Computed values

Task: estimate the r²SCAN+rVV10 result for polar orthorhombic (Pca21) ZrO2 with Sr on 3.12% of the cation sites and compensating vacancies on 1.56% of the O sites (clamped to the polar phase's (001) plane at +1% biaxial strain, in its own lowest orientation, one quasi-random Zr31SrO63 cell).
Answer: V/N_cation 34.41 Å^3 and average biaxial film stress σ_f (compressive negative) 2.1 GPa

Task: estimate the r²SCAN+rVV10 result for polar orthorhombic (Pca21) ZrO2 with Cr on 6.25% of the cation sites and compensating vacancies on 1.56% of the O sites (stress-free, one quasi-random Zr30Cr2O63 cell, lowest unconstrained path found for polarization reversal in 32 formula units) (remark: the saddle is unconfirmed).
Answer: cell volume per cation at the saddle point 33.77 Å^3 and calculated energy band gap (at the transition state) 1.77 eV

Q: What does r²SCAN+rVV10 give for layered hexagonal (held flat) GaN with Y on 33.3% of the cation sites (clamped to the wurtzite phase's (0001) plane at +3% biaxial strain, one quasi-random Ga32Y16N48 cell)?
A: The V/N_cation is 25.88 Å^3, the lattice parameter ratio c/a is 1.395 and the average biaxial film stress σ_f (compressive negative) is -3.0 GPa.

Q: What does r²SCAN+rVV10 give for zinc blende AlN co-doped with 4.17% Ca and 4.17% Si on the cation sites (zero stress, one Al₄₄Ca₂Si₂N₄₈ special quasirandom structure (SQS))?
A: The V/N_cation is 21.17 Å^3.

Task: estimate the r²SCAN+rVV10 result for tetragonal (P42/nmc) ZrO2 with Si on 6.25% of the cation sites (clamped to the polar phase's (001) plane at -2% biaxial strain, in its own lowest orientation, one quasi-random Zr30Si2O64 cell).
Answer: V/N_cation 32.84 Å^3 and average biaxial film stress σ_f (compressive negative) -6.1 GPa

Q: What does r²SCAN+rVV10 give for iron-doped tetragonal HfO₂ (space group P42/nmc) with Fe on 18.8% of its cation sites and compensating vacancies on 4.69% of its O sites (zero stress, one Hf₂₆Fe₆O₆₁ special quasirandom structure (SQS)) (remark: the tetragonal cell is distorted, and is tetragonal only on average)?
A: The V/N_cation is 32.45 Å^3 and the M_tot per cell (spin only, FM start) is 30 μB.

Task: estimate the r²SCAN+rVV10 result for tetragonal (P42/nmc) HfO2 with Si on 6.25% of the cation sites, with the dopants filling adjacent cation planes in turn, normal to the polar phase's c axis (stress-free, Hf30Si2O64 cell) (remark: the tetragonal cell is distorted, and is tetragonal only on average).
Answer: V/N_cation 32.87 Å^3

Q: What does r²SCAN+rVV10 give for wurtzite GaN:Si with 6.25% cation-site substitution and 2.08% of cation sites vacant for charge compensation (σ = 0, Ga₄₄Si₃N₄₈ SQS (one configuration), lowest path found for P reversal of 48 f.u., no constraint on the path)?
A: The cell volume per cation at the saddle point is 22.81 Å^3, the axial ratio c/a at the transition state is 1.645 and the calculated energy band gap (at the transition state) is 1.61 eV.

Task: estimate the r²SCAN+rVV10 result for polar orthorhombic Hf₀.₅Zr₀.₅O₂ (space group 29) with cation-site Sr at 3.12% and compensating O vacancies on 1.56% of the O sublattice ((001) film, ε_xx = ε_yy = +2%, single SQS cell (Zr₁₆Hf₁₅SrO₆₃)).
Answer: V/N_cation 34.73 Å^3, average anion off-centering along the polar direction, relative to the fluorite sites 0.257 Å and average biaxial film stress σ_f (compressive negative) 8.0 GPa

Task: estimate the r²SCAN+rVV10 result for zinc blende AlN co-doped with 33.3% Ca and 16.7% V on the cation sites (zero stress, one Al₂₄Ca₁₆V₈N₄₈ special quasirandom structure (SQS)).
Answer: V/N_cation 25.20 Å^3

Q: What does r²SCAN+rVV10 give for wz-AlN:Ca,Si with 8.33% Ca and 8.33% Si as percentages of all cation sites ((0001) thin film, in-plane biaxial strain +3%, one Al₄₀Ca₄Si₄N₄₈ quasirandom supercell, homogeneous ferroelectric switching along the path through the planar h-BN-like configuration)?
A: The cell volume per cation at the saddle point is 19.54 Å^3, the axial ratio c/a at the transition state is 1.333 and the calculated energy band gap (at the transition state) is 3.50 eV.

Task: estimate the r²SCAN+rVV10 result for AlN (wurtzite), La content 8.33% of cation sites ((0001) film, ε_xx = ε_yy = -2%, single SQS cell (Al₄₄La₄N₄₈)).
Answer: V/N_cation 21.60 Å^3, lattice parameter ratio c/a 1.649, ū (cell-averaged internal parameter) 0.3769 and average biaxial film stress σ_f (compressive negative) -8.7 GPa

Q: What does r²SCAN+rVV10 give for wurtzite AlN:Zr with 18.8% cation-site substitution and 6.25% of cation sites vacant for charge compensation (cell relaxed to zero stress, single Al₃₆Zr₉N₄₈ SQS, all units switched together via the layered hexagonal phase)?
A: The cell volume per cation at the saddle point is 21.35 Å^3, the axial ratio c/a at the transition state is 1.278 and the calculated energy band gap (at the transition state) is 2.13 eV.

Q: What does r²SCAN+rVV10 give for polar orthorhombic (Pca21) HfO2 with Zr on 50% of the cation sites, with the dopants filling adjacent cation planes in turn, normal to the polar phase's c axis (stress-free, Hf16Zr16O64 cell, uniform polarization reversal with oxygen crossing the cation planes, through Pbcm)?
A: The cell volume per cation at the saddle point is 32.63 Å^3 and the calculated energy band gap (at the transition state) is 4.67 eV.

Q: What does r²SCAN+rVV10 give for polar orthorhombic HfO₂ (space group 29) with cation-site Ba at 3.12% and compensating O vacancies on 1.56% of the O sublattice ((111) film, ε_xx = ε_yy = -1%, single SQS cell (Hf₃₁BaO₆₃))?
A: The V/N_cation is 33.00 Å^3, the average anion off-centering along the polar direction, relative to the fluorite sites is 0.298 Å and the average biaxial film stress σ_f (compressive negative) is -4.3 GPa.

Q: What does r²SCAN+rVV10 give for Al₀.₆₇Sc₀.₃₃N (wurtzite), B content 8.33% of cation sites ((0001) film, ε_xx = ε_yy = +3%, single SQS cell (Al₂₈Sc₁₆B₄N₄₈))?
A: The V/N_cation is 22.80 Å^3, the lattice parameter ratio c/a is 1.410, the ū (cell-averaged internal parameter) is 0.4213 and the average biaxial film stress σ_f (compressive negative) is 7.6 GPa.